Relaxed structures from a DFT study of I on As's site in InAl3As4 (P-43m)

They can include metastable forms and reference structures, such as a clean host or a free molecule. Learned potentials proposed many of the starting structures, and made any amorphous part.

A periodic cell (Al18As23IIn6, charge +2), relaxed in r2SCAN with forces of up to 0.10 eV/Å left:
48
Lattice="-5.7807 -5.7807 5.7807 -5.7807 5.7807 5.7807 -5.7807 0 -11.5614" pbc="T T T"
As -7.325 -1.535 -10.007
As -7.317 1.473 -7.252
Al -8.452 -2.678 -5.998
In -5.748 0.024 -5.754
Al -8.685 2.881 -5.755
I -10.075 -4.286 -4.301
As -10.052 1.497 -4.279
As -7.259 -1.494 -4.249
Al -8.663 0.026 -2.895
Al -2.903 -0.008 -2.904
Al -11.529 2.88 -2.911
Al -5.763 2.875 -2.872
Al -11.777 -2.676 -2.684
As -7.261 -4.246 -1.489
As -15.785 -1.535 -1.547
As -10.017 -1.499 -1.498
As -4.269 -1.504 -1.506
As -13.016 1.471 -1.534
As -7.284 1.507 -1.506
As -10.075 4.245 -1.465
Al -8.67 -2.902 0.029
In -11.503 0.022 0.023
In -5.797 -0.02 -0.019
Al -8.646 2.873 0.022
As -10.048 -4.269 1.52
As -13.014 -1.532 1.47
As -7.29 -1.503 1.504
As -10.019 1.501 1.524
As -4.306 1.5 1.477
As -7.283 4.282 1.51
Al -5.781 -2.89 2.855
Al -8.652 -0.007 2.906
Al -2.927 0.039 2.859
Al -11.518 2.877 2.884
Al -5.785 2.877 2.868
Al -14.234 -0.206 3.096
As -7.327 -4.223 4.239
As -4.308 -1.47 4.241
As -10.053 -1.5 4.27
As -7.284 1.52 4.274
In -6.036 5.535 5.526
Al -8.716 -2.892 5.786
In -11.553 -0.018 5.786
In -5.783 0.034 5.775
Al -8.689 2.877 5.774
As -7.322 -1.467 7.249
As -10.073 1.512 7.272
Al -8.694 0.039 8.642

A periodic cell (Al18As23IIn6), relaxed in r2SCAN with forces of up to 0.14 eV/Å left:
48
Lattice="-5.7807 -5.7807 5.7807 -5.7807 5.7807 5.7807 -5.7807 0 -11.5614" pbc="T T T"
As -7.277 -1.5 -9.911
As -7.288 1.485 -7.222
Al -8.498 -2.707 -5.974
In -5.721 0.021 -5.748
Al -8.657 2.899 -5.746
I -10.154 -4.354 -4.369
As -7.274 -1.491 -4.266
As -10.055 1.505 -4.279
Al -8.665 0.034 -2.9
Al -11.525 2.896 -2.879
Al -2.802 0.005 -2.81
Al -11.766 -2.698 -2.709
As -7.285 -4.242 -1.496
As -15.706 -1.495 -1.487
As -10.034 -1.49 -1.504
As -4.273 -1.503 -1.507
As -13.01 1.487 -1.509
As -7.271 1.507 -1.51
As -10.036 4.25 -1.463
Al -8.683 -2.893 0.026
In -11.523 0.019 0.035
In -5.762 -0.004 -0.017
Al -8.623 2.877 0.025
As -10.015 -4.286 1.544
As -13.012 -1.524 1.511
As -7.279 -1.487 1.476
As -10.022 1.505 1.528
As -4.286 1.523 1.495
As -7.263 4.286 1.502
Al -11.522 -2.905 2.91
Al -5.776 -2.854 2.861
Al -8.636 -0.022 2.917
Al -2.89 0.047 2.875
Al -11.538 2.891 2.889
Al -5.751 2.937 2.933
Al -14.295 -0.137 3.039
As -4.28 -1.449 4.235
As -7.255 -4.13 4.299
As -10.066 -1.483 4.288
As -7.269 1.498 4.283
In -6.571 4.984 5.002
Al -8.691 -2.857 5.789
In -11.559 0.005 5.794
In -5.786 -0.006 5.771
Al -8.615 2.944 5.795
As -7.326 -1.442 7.282
As -10.058 1.535 7.268
Al -8.695 0.048 8.673

A periodic cell (Al18As23IIn6, charge +1, atomic moments summing to 0.3 μB), relaxed in r2SCAN with forces of up to 0.10 eV/Å left:
48
Lattice="-5.7807 -5.7807 5.7807 -5.7807 5.7807 5.7807 -5.7807 0 -11.5614" pbc="T T T"
As -7.312 -1.533 -9.945
As -7.301 1.485 -7.24
Al -8.477 -2.695 -5.977
In -5.74 0.017 -5.765
Al -8.664 2.889 -5.742
I -10.139 -4.345 -4.359
As -7.261 -1.488 -4.26
As -10.051 1.499 -4.277
Al -8.661 0.03 -2.893
Al -2.869 0.016 -2.874
Al -11.516 2.886 -2.886
Al -11.762 -2.691 -2.704
As -7.269 -4.244 -1.487
As -15.73 -1.532 -1.531
As -10.032 -1.488 -1.499
As -4.256 -1.5 -1.504
As -13.012 1.484 -1.516
As -7.274 1.511 -1.505
As -10.043 4.25 -1.464
Al -8.675 -2.89 0.026
In -11.52 0.02 0.034
In -5.778 -0.017 -0.023
Al -8.63 2.877 0.033
As -10.044 -4.272 1.515
As -13.017 -1.522 1.5
As -7.282 -1.491 1.494
As -10.024 1.507 1.527
As -4.296 1.507 1.481
As -7.271 4.289 1.52
Al -11.53 -2.902 2.91
Al -5.774 -2.869 2.86
Al -8.643 -0.005 2.913
Al -2.91 0.047 2.873
Al -11.523 2.889 2.892
Al -5.761 2.903 2.898
Al -14.271 -0.155 3.061
As -4.29 -1.461 4.242
As -7.309 -4.174 4.254
As -10.054 -1.488 4.282
As -7.272 1.517 4.285
In -6.327 5.224 5.237
Al -8.703 -2.87 5.794
In -11.557 -0.012 5.792
In -5.783 0.012 5.771
Al -8.656 2.905 5.795
As -7.319 -1.452 7.267
As -10.07 1.517 7.273
Al -8.686 0.047 8.659

A periodic cell (Al18As23IIn6, charge +1, atomic moments summing to 0.3 μB), relaxed in r2SCAN:
48
Lattice="-5.7807 -5.7807 5.7807 -5.7807 5.7807 5.7807 -5.7807 0 -11.5614" pbc="T T T"
As -7.304 1.486 -7.279
Al -8.5 -2.69 -5.978
In -5.743 0.03 -5.771
Al -8.685 2.87 -5.775
I -10.062 -4.263 -4.294
As -7.263 -1.483 -4.276
As -10.054 1.497 -4.28
Al -8.662 0.01 -2.893
Al -2.893 0.001 -2.92
Al -11.551 2.872 -2.913
Al -5.787 2.895 -2.88
Al -11.747 -2.695 -2.733
As -7.27 -4.206 -1.501
As -10.043 -1.486 -1.496
As -4.253 -1.499 -1.527
As -13.048 1.486 -1.526
As -7.285 1.494 -1.511
As -10.118 4.221 -1.468
Al -8.668 -2.883 0.018
In -11.528 0.031 0.026
In -5.787 -0.032 -0.035
Al -8.654 2.89 -0.007
As -13.017 -1.555 1.426
As -10.042 -4.267 1.512
As -7.288 -1.488 1.505
As -1.54 -1.529 1.525
As -10.027 1.501 1.521
As -4.298 1.504 1.461
As -7.284 4.274 1.514
Al -5.776 -2.883 2.845
Al -2.913 0.046 2.841
Al -8.663 -0.003 2.901
Al -11.529 2.892 2.877
Al -5.789 2.869 2.861
Al -13.848 -0.59 3.478
As -7.308 -4.227 4.24
As -4.296 -1.456 4.223
As -10.038 -1.506 4.265
As -7.284 1.511 4.275
In -5.999 5.57 5.546
In -11.584 -0.033 5.747
Al -8.695 -2.883 5.777
In -5.778 0.025 5.77
Al -8.697 2.871 5.766
As -7.323 -1.454 7.257
As -10.085 1.504 7.259
Al -8.708 0.05 8.642
As -10.021 -1.535 10.012

A periodic cell (Al18As23IIn6), relaxed in r2SCAN with forces of up to 0.14 eV/Å left:
48
Lattice="-5.7807 -5.7807 5.7807 -5.7807 5.7807 5.7807 -5.7807 0 -11.5614" pbc="T T T"
As -7.338 1.454 -7.221
Al -7.993 -2.178 -6.491
In -5.789 -0.061 -5.762
In -11.546 0.04 -5.775
Al -8.682 2.893 -5.773
I -10.088 -4.333 -4.272
As -10.074 1.539 -4.262
As -7.315 -1.514 -4.213
Al -8.674 0.045 -2.907
Al -2.926 -0.004 -2.917
Al -11.595 2.901 -2.852
Al -5.78 2.87 -2.881
Al -12.08 -2.367 -2.407
As -7.274 -4.281 -1.484
As -9.997 -1.491 -1.517
As -4.291 -1.511 -1.516
As -13.032 1.418 -1.54
As -7.28 1.499 -1.493
As -10.042 4.236 -1.471
Al -8.688 -2.912 0.003
In -11.535 -0.035 0.011
In -5.781 -0.009 -0.001
Al -8.65 2.87 0.019
As -10.079 -4.278 1.489
As -13.046 -1.534 1.506
As -7.317 -1.506 1.48
As -10.062 1.506 1.51
As -4.275 1.493 1.497
As -7.291 4.28 1.506
Al -5.83 -2.899 2.847
Al -8.676 0.002 2.885
Al -2.914 -0.037 2.91
Al -11.564 2.88 2.889
Al -5.801 2.865 2.863
Al -14.329 -0.147 3.022
As -7.333 -4.27 4.24
As -4.39 -1.487 4.223
As -4.268 4.237 4.235
As -10.066 -1.505 4.254
As -7.297 1.503 4.268
In -5.978 5.569 5.589
Al -8.724 -2.915 5.752
In -11.552 -0.016 5.787
Al -8.7 2.871 5.757
As -7.356 -1.462 7.181
As -10.081 1.51 7.285
As -7.331 4.237 7.293
Al -8.686 -0.015 8.645

A periodic cell (Al18As23IIn6), relaxed in r2SCAN with forces of up to 0.12 eV/Å left:
48
Lattice="-5.7807 -5.7807 5.7807 -5.7807 5.7807 5.7807 -5.7807 0 -11.5614" pbc="T T T"
As -7.32 1.421 -7.231
Al -8.063 -2.269 -6.393
In -5.765 -0.06 -5.758
In -11.539 0.028 -5.764
Al -8.646 2.886 -5.791
I -10.058 -4.348 -4.279
As -10.045 1.529 -4.275
As -7.284 -1.507 -4.202
Al -8.67 0.037 -2.892
Al -2.907 -0.013 -2.912
Al -11.56 2.883 -2.871
Al -5.768 2.861 -2.876
Al -12.201 -2.243 -2.27
As -7.257 -4.292 -1.477
As -9.983 -1.515 -1.524
As -4.273 -1.52 -1.512
As -12.999 1.424 -1.539
As -7.266 1.489 -1.487
As -10.033 4.228 -1.471
Al -8.672 -2.914 0.004
In -11.512 -0.054 0.016
In -5.77 -0.025 0.002
Al -8.638 2.862 0.021
As -10.059 -4.285 1.495
As -13.031 -1.545 1.515
As -7.301 -1.515 1.489
As -10.045 1.498 1.513
As -4.271 1.493 1.49
As -7.278 4.273 1.505
Al -5.81 -2.912 2.85
Al -8.662 -0.004 2.89
Al -2.912 -0.031 2.893
Al -11.544 2.863 2.897
Al -5.791 2.861 2.868
Al -14.315 -0.153 3.022
As -7.314 -4.278 4.245
As -4.372 -1.483 4.222
As -4.257 4.229 4.238
As -10.053 -1.514 4.254
As -7.283 1.494 4.273
In -5.959 5.563 5.599
Al -8.708 -2.917 5.75
In -11.53 -0.023 5.794
Al -8.687 2.859 5.765
As -7.338 -1.48 7.181
As -10.059 1.499 7.297
As -7.318 4.226 7.301
Al -8.657 -0.033 8.653

A periodic cell (Al18As23IIn6, charge +1, atomic moments summing to 0.2 μB), relaxed in r2SCAN:
48
Lattice="-5.7807 -5.7807 5.7807 -5.7807 5.7807 5.7807 -5.7807 0 -11.5614" pbc="T T T"
As -7.32 -1.539 -10.006
As -7.318 1.471 -7.241
Al -8.401 -2.612 -6.055
In -5.758 -0.008 -5.771
Al -8.673 2.89 -5.757
I -10.078 -4.285 -4.307
As -10.051 1.498 -4.278
As -7.258 -1.487 -4.242
Al -8.665 0.023 -2.893
Al -2.907 0.003 -2.912
Al -11.531 2.889 -2.898
Al -5.756 2.869 -2.873
Al -11.836 -2.614 -2.632
As -7.265 -4.265 -1.486
As -15.783 -1.542 -1.542
As -10.019 -1.49 -1.494
As -4.267 -1.502 -1.506
As -13.01 1.472 -1.536
As -7.28 1.507 -1.502
As -10.054 4.237 -1.465
Al -8.667 -2.902 0.021
In -11.526 -0.001 0.019
In -5.783 -0.006 -0.016
Al -8.64 2.867 0.031
As -10.056 -4.274 1.497
As -13.019 -1.535 1.49
As -7.289 -1.494 1.496
As -10.039 1.501 1.52
As -4.284 1.501 1.481
As -7.276 4.286 1.511
Al -5.795 -2.888 2.857
Al -8.656 0.006 2.901
Al -2.909 0.019 2.875
Al -11.527 2.875 2.895
Al -5.781 2.873 2.867
Al -14.257 -0.198 3.075
As -7.321 -4.24 4.245
As -4.318 -1.465 4.231
As -10.05 -1.497 4.268
As -7.281 1.519 4.279
In -6.055 5.486 5.501
Al -8.707 -2.893 5.773
In -11.542 -0.01 5.791
In -5.782 0.021 5.776
Al -8.691 2.874 5.778
As -7.332 -1.461 7.241
As -10.071 1.511 7.29
Al -8.68 0.02 8.658

A periodic cell (Al36As47IIn12, charge +2), relaxed in r2SCAN:
96
Lattice="5.7807 11.5614 5.7807 5.7807 5.7807 -11.5614 -5.7807 11.5614 -5.7807" pbc="T T T"
As 1.477 15.806 -13.017
Al -2.881 14.462 -11.569
Al 2.911 14.431 -11.532
In 0.01 17.366 -11.516
Al 2.88 20.221 -11.523
As 4.243 10.104 -10.09
As 1.507 13.062 -10.062
As -1.499 15.837 -10.057
As 4.287 15.839 -10.054
As 4.279 21.618 -10.059
As 1.514 18.848 -10.022
As 7.292 24.606 -10.047
Al -0.011 8.681 -8.661
Al 2.867 11.582 -8.653
Al 0.031 14.465 -8.694
Al 5.781 14.456 -8.657
Al 2.904 17.331 -8.657
Al 5.775 20.229 -8.669
Al 2.891 23.108 -8.667
Al 5.797 25.977 -8.672
Al 5.555 8.893 -8.457
As 4.235 7.267 -7.252
As 1.505 10.055 -7.281
As 7.3 10.077 -7.258
As -1.471 13.048 -7.327
As 4.269 13.073 -7.288
As 1.509 15.833 -7.283
As 7.285 15.845 -7.279
As 4.271 18.855 -7.29
As 1.507 21.62 -7.277
As 7.274 21.621 -7.284
As 4.267 24.635 -7.297
Al -2.675 14.673 -6.005
In 0.046 11.585 -5.771
In 5.761 11.593 -5.752
Al 8.638 14.424 -5.781
Al 2.904 14.461 -5.777
In 5.77 17.348 -5.784
In 0.032 17.374 -5.802
Al 2.895 20.235 -5.783
Al 8.624 20.232 -5.766
In 5.771 23.129 -5.786
Al 2.868 8.685 -5.75
As 1.5 7.281 -4.276
As -1.456 10.025 -4.305
As 4.28 10.053 -4.274
I -4.293 13.033 -4.293
As 1.541 13.067 -4.266
As 7.287 13.063 -4.253
As 4.285 15.839 -4.275
As -1.475 15.859 -4.263
As 1.528 18.845 -4.273
As 7.267 18.856 -4.264
As 4.278 21.62 -4.279
As 10.025 15.801 -4.237
Al 2.908 5.802 -2.915
Al 0.029 8.65 -2.871
Al 5.785 8.681 -2.878
Al 2.906 11.55 -2.878
Al 0.04 14.441 -2.901
Al 5.777 14.455 -2.885
Al 2.894 17.327 -2.889
Al 8.631 17.348 -2.894
Al -0.002 20.206 -2.922
Al 2.885 23.129 -2.929
Al -2.67 11.33 -2.67
As 1.473 4.322 -1.538
As -1.515 7.291 -1.515
As 4.275 7.292 -1.513
As 1.511 10.057 -1.497
As -1.494 13.093 -1.495
As 4.272 13.074 -1.509
As 1.504 15.837 -1.501
As 7.283 15.838 -1.501
As -1.508 18.854 -1.508
As 4.262 18.854 -1.512
As 1.544 21.581 -1.536
In 0.013 5.838 0.012
Al 2.906 8.675 -0.001
In 0.022 11.556 0.018
In 5.777 11.567 -0.011
Al 2.892 14.447 -0.004
In -0.005 17.338 -0.005
In 5.774 17.348 -0.01
Al 2.886 20.195 0.019
As 1.518 7.312 1.516
As 4.282 10.064 1.504
As 1.504 13.079 1.505
As 7.296 13.075 1.488
As 4.277 15.84 1.494
Al 5.794 14.452 2.846
Al 2.884 5.803 2.883
Al 2.865 11.553 2.866
Al 2.896 17.32 2.898
As 4.232 13.126 4.233
In 5.511 11.309 5.512

A periodic cell (Al36As47IIn12), relaxed in r2SCAN:
96
Lattice="5.7807 11.5614 5.7807 5.7807 5.7807 -11.5614 -5.7807 11.5614 -5.7807" pbc="T T T"
I 1.387 18.73 -15.951
As 4.265 13.062 -13.072
As 1.495 15.814 -13.024
In 5.801 11.609 -11.54
Al 2.913 14.439 -11.535
In 0.008 17.358 -11.533
Al 2.886 20.228 -11.531
As 4.245 10.107 -10.072
As 1.506 13.058 -10.065
As -1.498 15.832 -10.063
As 4.287 15.842 -10.057
As 4.281 21.616 -10.053
As 7.285 24.624 -10.054
As 7.307 13.091 -10.033
As 1.514 18.847 -10.031
Al 0.038 14.472 -8.689
Al 2.911 17.337 -8.656
Al 0.008 20.244 -8.655
Al 5.792 20.222 -8.676
Al 2.887 23.114 -8.671
Al 8.664 23.104 -8.675
Al 5.778 25.995 -8.657
Al 2.867 11.578 -8.642
Al 5.775 14.465 -8.645
Al 8.737 17.332 -8.603
Al 5.589 8.836 -8.502
As 1.496 10.05 -7.276
As 7.289 10.055 -7.272
As -1.462 13.062 -7.33
As 4.265 13.068 -7.28
As 1.513 15.844 -7.277
As 7.266 15.84 -7.273
As 4.277 18.859 -7.289
As 10.073 18.979 -7.268
As 1.517 21.617 -7.278
As 7.277 21.623 -7.285
As 4.268 24.622 -7.289
As 4.228 7.282 -7.239
In 10.76 16.529 -6.577
Al -2.726 14.613 -5.966
In 0.025 11.577 -5.77
In 5.783 11.595 -5.751
Al 2.905 14.462 -5.771
Al 8.727 14.507 -5.769
In 5.771 17.339 -5.786
In 0.027 17.373 -5.779
Al 2.891 20.221 -5.773
Al 8.65 20.241 -5.778
In 5.765 23.114 -5.797
Al 2.87 8.692 -5.738
As 1.494 7.279 -4.271
As -1.464 10.031 -4.284
As 4.285 10.065 -4.266
As 1.53 13.066 -4.266
As 7.311 13.078 -4.274
As -1.492 15.836 -4.271
As 4.284 15.836 -4.264
As 7.284 18.849 -4.265
As 1.507 18.856 -4.253
As 4.288 21.613 -4.287
As 10.06 15.853 -4.136
Al 2.916 5.798 -2.91
Al 0.023 8.658 -2.862
Al 2.904 11.556 -2.868
Al 0.03 14.447 -2.894
Al 5.789 14.44 -2.889
Al -2.884 17.342 -2.882
Al 2.891 17.333 -2.892
Al 8.642 17.333 -2.864
Al 5.769 20.225 -2.888
Al 2.912 23.114 -2.917
Al 0.016 20.282 -2.838
Al -2.74 11.393 -2.738
As 1.49 4.325 -1.532
As 4.28 7.288 -1.514
As 1.506 10.06 -1.491
As -1.506 13.088 -1.505
As 4.273 13.079 -1.504
As 1.511 15.834 -1.5
As 7.272 15.833 -1.49
As -1.511 18.838 -1.512
As 4.27 18.842 -1.509
As 1.639 21.632 -1.502
Al 2.917 8.684 -0.001
In 0.027 11.576 0.027
In 5.775 11.558 -0.01
Al 2.886 14.441 0.011
Al 8.67 14.445 -0.008
In -0.013 17.338 -0.014
In 5.763 17.335 -0.012
Al 2.899 20.214 0.001
As 4.29 10.06 1.489
As 1.53 13.053 1.529
As 7.293 13.069 1.506
As 4.275 15.843 1.499
Al 5.78 14.461 2.873

A periodic cell (Al36As47IIn12, charge +1, atomic moments summing to 0.3 μB), relaxed in r2SCAN:
96
Lattice="5.7807 11.5614 5.7807 5.7807 5.7807 -11.5614 -5.7807 11.5614 -5.7807" pbc="T T T"
As 1.423 15.785 -13.015
In -0.001 11.575 -11.559
Al -2.882 14.457 -11.57
Al 2.901 14.454 -11.56
In -0.002 17.358 -11.53
Al 2.884 20.222 -11.537
As 4.238 10.103 -10.091
As 1.515 13.065 -10.053
As -1.504 15.831 -10.054
As 4.274 21.616 -10.059
As 4.278 15.84 -10.046
As 1.512 18.843 -10.035
Al -0.008 8.677 -8.665
Al 2.863 11.573 -8.659
Al 0.022 14.455 -8.693
Al 5.775 14.458 -8.663
Al 2.898 17.326 -8.658
Al 5.777 20.222 -8.676
Al 2.884 23.1 -8.666
Al 5.781 25.966 -8.673
Al 5.594 8.856 -8.517
As 4.241 7.276 -7.268
As 1.51 10.049 -7.287
As 7.29 10.075 -7.266
As -1.487 13.055 -7.321
As 4.264 13.07 -7.296
As 1.501 15.832 -7.284
As 7.287 15.841 -7.285
As 4.266 18.854 -7.293
As 1.496 21.611 -7.281
As 7.266 21.617 -7.285
As 4.255 24.619 -7.297
Al -2.735 14.637 -5.968
In 0.003 5.795 -5.784
Al 2.868 8.674 -5.757
In 0.035 11.578 -5.785
In 5.757 11.588 -5.766
Al 8.646 14.429 -5.787
Al 2.894 14.452 -5.784
In 5.771 17.346 -5.791
In 0.016 17.368 -5.806
Al 2.891 20.232 -5.783
Al 8.629 20.235 -5.772
As -1.453 10.006 -4.36
As 1.507 7.284 -4.265
As 4.28 10.053 -4.282
I -4.27 13.038 -4.271
As 1.528 13.063 -4.27
As 7.289 13.061 -4.261
As 4.282 15.831 -4.286
As -1.483 15.857 -4.273
As 1.521 18.842 -4.274
As 7.271 18.849 -4.27
As 4.278 21.617 -4.282
As 10.03 15.805 -4.247
Al 2.904 5.793 -2.918
Al 0 8.676 -2.879
Al 5.778 8.672 -2.889
Al 2.905 11.546 -2.884
Al 0.026 14.442 -2.898
Al 5.779 14.453 -2.891
Al 2.896 17.319 -2.898
Al 8.64 17.344 -2.893
Al -0.005 20.21 -2.917
Al 2.888 23.124 -2.923
Al -2.275 10.93 -2.277
As 1.472 4.321 -1.545
As -1.526 7.286 -1.526
As 4.267 7.291 -1.517
As 1.518 10.059 -1.505
As -1.514 13.126 -1.516
As 4.27 13.074 -1.516
As 1.507 15.833 -1.509
As 7.282 15.836 -1.504
As -1.512 18.847 -1.514
As 4.265 18.839 -1.527
As 1.535 21.585 -1.533
In -0.003 5.83 -0.006
Al 2.899 8.677 -0.007
In -0.014 11.556 -0.016
In 5.772 11.565 -0.012
Al 2.887 14.44 -0.003
In -0.005 17.33 -0.008
Al 2.889 20.185 0
As 1.508 7.306 1.507
As 4.278 10.061 1.504
As 1.5 13.068 1.5
As 7.293 13.069 1.489
As 4.278 15.838 1.484
As 1.51 18.822 1.509
Al 5.789 14.453 2.847
Al 2.878 5.794 2.877
Al 2.865 11.558 2.864
Al 2.896 17.312 2.895
As 4.234 13.12 4.234
In 5.56 11.363 5.559

A periodic cell (Al18As23IIn6), relaxed in r2SCAN:
48
Lattice="-5.7807 -5.7807 5.7807 -5.7807 5.7807 5.7807 -5.7807 0 -11.5614" pbc="T T T"
As -7.31 1.402 -7.276
Al -8.447 -2.652 -5.998
In -11.55 0.035 -5.762
In -5.767 -0.019 -5.776
Al -8.601 2.911 -5.829
I -10.054 -4.304 -4.312
As -10.023 1.538 -4.298
As -7.268 -1.478 -4.228
Al -14.369 -0.048 -2.868
Al -8.695 0.029 -2.878
Al -2.909 -0.003 -2.919
Al -11.522 2.9 -2.912
Al -5.773 2.876 -2.871
Al -12.37 -2.108 -2.122
As -7.248 -4.259 -1.467
As -10.008 -1.53 -1.532
As -4.268 -1.504 -1.502
As -12.994 1.522 -1.523
As -7.285 1.503 -1.496
As -10.045 4.252 -1.481
Al -8.677 -2.883 0.011
In -11.53 -0.038 -0.011
In -5.789 -0.01 -0.009
Al -8.65 2.876 0.022
As -10.065 -4.273 1.496
As -13.028 -1.525 1.521
As -7.29 -1.502 1.503
As -10.053 1.508 1.508
As -4.291 1.5 1.486
As -7.278 4.29 1.495
Al -5.787 -2.903 2.857
Al -8.667 0.012 2.89
Al -2.921 -0.009 2.876
Al -11.534 2.882 2.894
Al -5.802 2.878 2.871
Al -14.274 -0.149 3.05
As -7.326 -4.252 4.236
As -4.332 -1.482 4.248
As -4.249 4.237 4.23
As -10.059 -1.5 4.257
As -7.287 1.506 4.275
In -6.011 5.533 5.533
Al -8.711 -2.894 5.758
In -11.514 0.005 5.804
Al -8.695 2.857 5.78
As -7.313 -1.497 7.178
As -10.031 1.49 7.33
As -7.32 4.24 7.31

A periodic cell (Al18As23IIn6), relaxed in r2SCAN with forces of up to 0.11 eV/Å left:
48
Lattice="-5.7807 -5.7807 5.7807 -5.7807 5.7807 5.7807 -5.7807 0 -11.5614" pbc="T T T"
As -7.335 -1.517 -9.984
As -7.453 1.478 -7.188
As -10.29 4.479 -7.035
Al -8.315 -2.644 -6.069
In -5.71 0.119 -5.823
Al -8.797 2.965 -5.787
In -11.655 0.02 -5.678
In -12.115 -5.045 -5.061
I -9.267 -4.471 -4.419
As -7.151 -1.435 -4.309
As -10.033 1.478 -4.279
Al -11.979 -3.071 -3.093
Al -11.485 2.897 -2.964
Al -8.695 -0.08 -2.923
Al -2.844 -0.069 -2.885
Al -5.714 2.759 -2.905
As -10.153 -1.714 -1.724
As -12.935 1.485 -1.619
As -4.267 -1.519 -1.5
As -7.294 1.435 -1.526
As -10.022 4.268 -1.494
As -7.164 -4.284 -1.444
Al -8.69 -2.898 -0.083
In -11.491 -0.1 -0.105
In -5.762 0.007 0.025
Al -8.637 2.846 0.002
As -12.914 -1.669 1.447
As -9.938 -4.31 1.493
As -7.316 -1.505 1.458
As -10.046 1.443 1.45
As -4.276 1.522 1.541
As -7.248 4.226 1.513
Al -5.852 -2.895 2.886
Al -8.672 -0.019 2.88
Al -11.5 2.857 2.852
Al -3.001 -0.059 2.97
Al -5.725 2.945 3.002
Al -14.008 -0.33 3.139
As -10.13 -1.485 4.24
As -7.36 -4.245 4.253
As -7.295 1.492 4.276
As -4.398 -1.532 4.361
Al -8.76 -2.837 5.738
Al -8.654 2.889 5.787
In -11.495 0.003 5.885
As -7.517 -1.389 7.307
As -10.057 1.569 7.342
Al -8.836 0.026 8.808

A periodic cell (Al18As23IIn6, charge +2), relaxed in HSE06:
48
Lattice="-5.7807 -5.7807 5.7807 -5.7807 5.7807 5.7807 -5.7807 0 -11.5614" pbc="T T T"
As -7.322 -1.533 -10.018
As -7.318 1.479 -7.251
Al -8.453 -2.674 -6.001
In -5.749 0.022 -5.763
Al -8.689 2.883 -5.754
I -10.069 -4.283 -4.295
As -7.258 -1.488 -4.258
As -10.053 1.498 -4.277
Al -8.665 0.024 -2.894
Al -2.906 -0.005 -2.909
Al -11.53 2.882 -2.912
Al -5.758 2.872 -2.872
Al -11.782 -2.674 -2.682
As -7.258 -4.254 -1.484
As -15.796 -1.535 -1.544
As -10.03 -1.492 -1.493
As -4.269 -1.504 -1.508
As -13.019 1.478 -1.533
As -7.283 1.505 -1.506
As -10.07 4.243 -1.466
Al -8.669 -2.897 0.025
In -11.516 0.026 0.029
In -5.79 -0.019 -0.021
Al -8.646 2.87 0.026
As -10.05 -4.27 1.508
As -13.017 -1.534 1.477
As -7.286 -1.499 1.501
As -10.027 1.502 1.525
As -4.298 1.501 1.473
As -7.281 4.282 1.51
Al -5.784 -2.888 2.858
Al -8.655 -0.006 2.903
Al -2.921 0.04 2.856
Al -11.525 2.88 2.885
Al -5.786 2.87 2.864
Al -14.23 -0.209 3.1
As -7.32 -4.236 4.245
As -4.302 -1.468 4.239
As -10.052 -1.5 4.273
As -7.282 1.513 4.278
In -6.034 5.528 5.522
Al -8.707 -2.89 5.784
In -11.547 -0.02 5.792
In -5.779 0.028 5.776
Al -8.692 2.872 5.772
As -7.321 -1.463 7.255
As -10.075 1.513 7.277
Al -8.697 0.04 8.647

A periodic cell (Al18As23IIn6, charge +1, net moment 1 μB), relaxed in HSE06:
48
Lattice="-5.7807 -5.7807 5.7807 -5.7807 5.7807 5.7807 -5.7807 0 -11.5614" pbc="T T T"
As -7.303 1.48 -7.281
Al -8.505 -2.695 -5.976
In -5.748 0.029 -5.765
Al -8.688 2.865 -5.78
I -10.045 -4.262 -4.278
As -7.263 -1.489 -4.271
As -10.051 1.493 -4.278
Al -8.659 0.007 -2.891
Al -2.893 -0.004 -2.919
Al -11.554 2.867 -2.916
Al -11.745 -2.697 -2.739
As -7.275 -4.206 -1.508
As -10.038 -1.491 -1.497
As -4.257 -1.5 -1.523
As -13.045 1.479 -1.527
As -7.287 1.504 -1.515
As -10.125 4.221 -1.468
Al -8.671 -2.889 0.023
In -11.518 0.031 0.022
In -5.795 -0.028 -0.038
Al -8.658 2.893 -0.005
As -13.015 -1.556 1.417
As -10.044 -4.27 1.517
As -7.289 -1.492 1.503
As -1.535 -1.528 1.525
As -10.019 1.501 1.523
As -4.301 1.502 1.461
As -7.282 4.277 1.508
Al -5.777 -2.884 2.847
Al -2.913 0.043 2.84
Al -11.566 -2.883 2.896
Al -8.662 -0.006 2.903
Al -11.524 2.889 2.875
Al -5.788 2.873 2.86
Al -13.848 -0.595 3.477
As -7.314 -4.227 4.236
As -4.3 -1.454 4.224
As -10.047 -1.503 4.266
As -7.286 1.517 4.27
In -5.986 5.588 5.558
Al -8.701 -2.884 5.776
In -11.582 -0.019 5.75
In -5.781 0.032 5.769
Al -8.694 2.874 5.768
As -7.327 -1.454 7.252
As -10.084 1.508 7.26
Al -8.708 0.048 8.642
As -10.021 -1.533 10.013
